Calculated properties

* adsorbate-free Rh (111) facet, surface Rh atom (bonded to H and 9 Rh, and to Si of the adsorbate; 0.1 Å above the adsorbate-free surface's top heavy atom) beside reacted SiHCl3 (split into Cl2Si (on Rh), H (on Rh) and Cl (on Rh)), coverage 1.01 per nm²: r²SCAN ΔSCF on r²SCAN+rVV10 geometries (remark: its lab check passed, but had no case like this; other products may be lower) core-level Rh 3d5/2 binding energy (from the Fermi level, calibrated to one measured line) 307.13 eV, core-level Rh 3d5/2 binding-energy shift (relative to the substrate's own line) -0.09 eV, initial-state part of the Rh 3d5/2 shift (relative to the substrate's own line) -0.40 eV, final-state (screening) part of the Rh 3d5/2 shift (relative to the substrate's own line) 0.31 eV
* F solute at the Σ = 27 (115)[1-10] symmetrical tilt boundary in face-centred cubic Cu, 1.0 solute atoms per nm²: GGA-PBEsol (remark: the same calculation in r2SCAN missed its lab check; may depend on the cell's size) segregation energy from its most stable site in bulk Cu (negative if bound) (most stable site) -0.36 eV
* ferroelectric LiTaO3 in R3c, Pd on Ta's site: G₀W₀@r²SCAN + r²SCAN relaxation energies (remark: less sure for a partly filled d or f shell; a charge may not be stable; the host's gap is unsure; not converged with the cell's size; not checked against measurements) transition level above valence band (-1/-2) 3.31 eV
* Ni(111) (clean surface), ordered monolayer of the thiol C8H18S (R-SH → RS* + ½ H2, R = octyl), 4.81 molecules per nm², 1 per cell: optB88-vdW on rev-vdW-DF2 geometries (remark: not checked against measurements) reaction energy per molecule (from the uncoated surface and the gas, negative if favourable) -2.46 eV
* antipolar o-ZrO2 (Pbca) with 12.5% Y cation substitution compensated by 3.12% vacancies on the O sublattice, clamped to the polar phase's (111) plane at +2% biaxial strain, in its own lowest orientation, one quasi-random Zr28Y4O62 cell: r²SCAN+rVV10 (remark: not checked against measurements; the polar phase is strongly distorted; a more distorted form of the stress-free polar phase is lower) energy relative to the polar Pca21 film -25.2 meV per formula unit
* GeH2(OH)–SGeH3 + H2O (aqueous Ge–S cleavage, GeS2 cluster model), 3 further explicit waters, in pure water, associative path: PBE0-D3(BJ)/SMD//B3LYP-D4 (remark: this method missed its lab check; rough, as its top isn't a saddle) log10 of the Eyring rate per bond in s⁻¹ (25 °C, in pure water) -1.7
* α-Al2O3 in R-3c, Mg-Ga pair (Mg_Al–Ga_Al), charge 0, spin 1/2, about C1 symmetry, nucleus: O with 4 Al at 1.88 to 2.03 Å, 2.48 Å from the atom with the most spin: DD-PBE0 on HSE06 geometries isotropic ¹⁷O hyperfine coupling a -20.9 MHz, axial ¹⁷O hyperfine coupling b (A∥ = a + 2b) -22.1 MHz, quadrupole coupling eQVzz/h of ¹⁷O -0.92 MHz, net spin on the atom (in its Voronoi cell) 0.124 electrons
* amorphous In-Ga-Zn oxide (In:Ga:Zn = 3:2:1), In atom (bonded to 6 O; 2.60 Å from the defect) at interstitial H (charge -1; as a hydroxyl; nearest metals Ga at 2.6 Å, Ga at 2.6 Å, In at 2.6 Å, Ga at 2.6 Å and In at 2.7 Å): r²SCAN (remark: not checked against measurements; a learned potential made the glass; it may ionize in a larger cell; metals trap two of the electrons, and in HSE06 such forms are almost never as stable as charge +1; without the cell's charged background, about 0.2 eV higher per unit of positive charge; with the core hole its sign may differ) initial-state In 1s binding-energy shift (relative to its element's mean in the defect-free film) -0.09 eV, initial-state In 1s binding-energy shift (relative to the same atom without the defect) 0.09 eV
* ZrHfO4 in Pc, Si-Si pair (Si_Hf–Si_Hf), polar orthorhombic phase, Hf and Zr in alternate (001) planes, charge 0, C1 symmetry, local vibrational mode: the 2nd highest of 3 found about its light atoms, mainly a stretch of O-Si: RPBE at r²SCAN's lattice (remark: its lab check passed, but had no case like this; may lie within the host's longitudinal optical band) harmonic wavenumber (96-site cell, one k-point) 798 cm-1
* bare wurtzite ZnO(10-10), C atom (in C4H10AlO; bonded to 3 H and Al) of the adsorbed product of the step AlMe2(OiPr) → AlMe(OiPr)* + Me*, coverage 0.75 per nm²: r²SCAN ΔSCF on r²SCAN+rVV10 geometries (remark: its lab check passed, but had no case like this; the product may have lower forms) core-level C 1s binding energy (from the vacuum level of the adsorbate-free surface, calibrated to one measured line) 288.68 eV
* adsorbate-free Ir (111) facet, Cl atom (in Cl3W; bonded to W) of the adsorbed product of the step WCl4* → WCl3* + Cl* (earlier: WCl5 dissociates at its bond to Cl), coverage 0.98 per nm²: r²SCAN ΔSCF on r²SCAN+rVV10 geometries (remark: its lab check passed, but had no case like this; the product may have lower forms; a charge-transfer final state, so the main line may lie higher) core-level Cl 2p3/2 binding energy (from the Fermi level, calibrated to one measured line) 197.72 eV
* diffusion of the interstitial O along the coincidence interface of Al3Sc(111) with N-terminated TiN(111), matched at 1:4 surface cells, rotated by 0°, TiN strained by -3.4% and -3.4%: GGA-PBEsol (remark: the same calculation in r2SCAN missed its lab check; an idealized interface) migration barrier (along [10-1]) 0.87 eV, migration barrier (along [-12-1]) 0.87 eV, migration barrier in the easiest direction minus the bulk's 0.45 eV, migration barrier in the easiest direction minus the bulk's, plus the segregation energy -0.49 eV